Calculated properties

CuFe in P4/mmm by EAM (force field) (remark: doubtful: the cell and its end members may not have kept one structure) → mixing enthalpy (reference states: Fe and Cu, both in space group Fm$\bar{3}$m) 8.550 meV/atom